Si2CN4 [Aea2], Ga on Si's site
functional: DD-RSH-CAM
remark: this method missed its lab check
transition level above valence band (0/-1): 1.60 eV
transition level below conduction band (0/-1): 5.87 eV

sinoite (Si₂N₂O), Ni_Si, most stable geometry for each charge state
functional: HSE
remark: the spin is unsure; not checked against measurements
transition level above valence band (0/-1): 1.09 eV
pressure coefficient of the transition level's height above the valence band (0/-1): 13 meV/GPa
pressure coefficient of the transition level's depth below the conduction band (0/-1): 45 meV/GPa

low-density amorphous InGaZnO₄ (4.75 g/cm³), Ga atom (bonded to 5 O; 3.87 Å from the defect) at interstitial H (charge +1; as a hydroxyl; nearest metals Zn at 2.5 Å, In at 2.6 Å, Zn at 2.6 Å, In at 2.8 Å and In at 3.0 Å)
functional: r²SCAN
remark: not checked against measurements; a learned potential made the glass; without the cell's charged background, about 0.2 eV higher per unit of positive charge; with the core hole its sign may differ
initial-state Ga 1s binding-energy shift (relative to its element's mean in the defect-free film): 0.07 eV
initial-state Ga 1s binding-energy shift (relative to the same atom without the defect): 0.10 eV

grain boundary diffusion of Zn along the Σ5 (210)[001] symmetric tilt grain boundary in fcc Al
functional: RPBE
remark: the same calculation in r2SCAN missed its lab check
activation energy including any defect formation (along [001]): 0.46 eV
activation energy including any defect formation (along [1-20]): 0.71 eV
activation energy in the easiest direction minus the bulk's: -0.71 eV
activation energy in the easiest direction minus the bulk's, plus the segregation energy: -0.86 eV

amorphous HfO₂ with 6.7 OH groups/nm², N atom (bonded to H and 2 C, and to Hf of the surface) of intact adsorbed HNMe2, areal coverage of 0.84 per square nanometer
functional: r2SCAN on r2SCAN+rVV10 geometries
remark: one small patch, and a learned potential made the glass
Bader charge of N (ground state): -1.19 e
Bader charge of N (with the core hole, counting its charge): -1.18 e
adsorbate's gain of Bader electrons with the core hole (which overstates the charge transfer): 0.15

gaseous RhI⁺, quartet, cation of: rhodium monoiodide
functional: r2SCAN-D4//ωB97X-D3(BJ)
remark: the doublet is spin-contaminated, so the true gap may differ much; a ground state's spin is unsure
electronic energy of the doublet relative to the quartet: 0.26 eV

gas-phase reaction NbH3Cp2 → NbHCp2 + H2
functional: rev-vdW-DF2//PBE0-D3(BJ)
remark: not checked against measurements
reaction enthalpy at 298 K: 101.7 kJ/mol

the reaction Rh(EtCp)(CO)2* → Rh(cyclo[C(CHCH3)CHCHCHCH])(CO)2* + H* on Rh(111)
functional: optB88-vdW//rev-vdW-DF2
remark: the same calculation in rev-vdW-DF2 missed its lab check; it probably has a faster way to split
activation barrier from the adsorbed reactant: 0.62 eV
energy of the transition state relative to the gas-phase reactant: -2.80 eV